Simulation summary

According to PW6B95-D3(BJ)//ωB97X-D3(BJ), the homogeneous gas reaction in which MoCl<sub>5</sub> and Al(C<sub>2</sub>H<sub>5</sub>)<sub>3</sub> swap ligands to yield Mo(C<sub>2</sub>H<sub>5</sub>)Cl<sub>4</sub> and Al(C<sub>2</sub>H<sub>5</sub>)<sub>2</sub>Cl (remark: not checked against measurements) has a ΔH<sub>rxn</sub> at 298 K of -116.2 kJ mol⁻¹.